Within r2SCAN, Bi2Ti2O7 [C2/m] is found to have a slope of ω(P) for the highest-energy phonon of -4.6 cm-1/GPa, a mode Grüneisen parameter γ(ω$_{max}$) of -0.17, a minimum mode Grüneisen parameter for frequencies at or above 50 cm-1 of -7.6 and a bulk modulus (K) of 30 GPa.
Within r2SCAN+rVV10, SnCdAg$_2$Se$_2$S$_2$ [Fmm2, no. 42] is found to have a slope of ω(P) for the highest-energy phonon of 7.1 cm-1/GPa, a mode Grüneisen parameter γ(ω$_{max}$) of 1.24, a minimum mode Grüneisen parameter for frequencies at or above 50 cm-1 of -1.0 and a bulk modulus (K) of 57 GPa.
tungsten(IV) selenide [P6$_3$mc, no. 186] was studied in r2SCAN+rVV10, where its slope of ω(P) for the highest-energy phonon equals 2.5 cm-1/GPa, its mode Grüneisen parameter γ(ω$_{max}$) equals 0.28, its minimum mode Grüneisen parameter for frequencies at or above 50 cm-1 equals 0.15 and its bulk modulus (K) equals 35 GPa. When WSe2 (P63/mmc) is measured, the bulk modulus is 72 GPa.
Within r2SCAN, AgBa$_2$F$_8$ [Immm, no. 71] is found to have a slope of ω(P) for the highest-energy phonon of 2.7 cm-1/GPa, a mode Grüneisen parameter γ(ω$_{max}$) of 0.22, a minimum mode Grüneisen parameter for frequencies at or above 50 cm-1 of -0.79 and a bulk modulus (K) of 47 GPa.